Simulation summary

Compound	Symmetry	System	Method	Result
MnFe2	P-3m1	-	MEAM (force field)	volume per atom 12 Å³/atom
NaTi2CAs	#99	-	RPBE	calculated electronic band gap 0.0 eV
B2Nb2SO7	Cm	-3% biaxial strain in the (010) plane, other dimensions held	DFT (PBEsol)	mean NN distance 1.577 angstrom; minimum first-shell distance around S 1.841 angstrom; longest S–neighbour distance in the first coordination sphere 1.841 angstrom
TiSiC2	#186	-	DFT (r2SCAN)	calculated electronic band gap 1.4 eV